DFT results

With HSE06, we obtain for a neutral H interstitial in Zr5Ti3N4 in Pmm2 (36-atom cell, from the pure elements) (remark: doubtful: it includes the strain energy of another functional's geometry) a defect formation energy of -0.6 eV.

Calculations on Rb3CsBr4F4 in Amm2 with LDA (remark: doubtful: it includes the strain energy of another functional's geometry) yield an energy of formation of -2.0 eV/atom.

Calculations on VMoPd in P4/nmm with HSE06 yield a volume of 14 Å³/atom.

Calculations on a (001)-cut slab of CeSbTe (approximately 9 Å thick) with WC yield a largest spin moment on one atom of 0.600 μB.